Mg5Ni9P7 (P-6, no. 174)
functional: r2SCAN meta-GGA
Im ε_inter at ħω = 0.5 eV: 48
Im ε_inter at ħω = 0.75 eV: 39
Im ε_inter at ħω = 1 eV: 38
Im ε_inter at ħω = 1.25 eV: 29
Im ε_inter at ħω = 1.5 eV: 24
Im ε_inter at ħω = 2 eV: 12

NaBi2Sb3O11 (Pn-3, no. 201)
functional: r2SCAN meta-GGA
number of electrons in occupied 5p states per Sb atom: 1.1
Sb 5p-band center vs. VBM (occupied states): -4.61 eV
number of electrons in occupied 2p states per O atom: 5.0
O 2p-band center vs. VBM (occupied states): -2.22 eV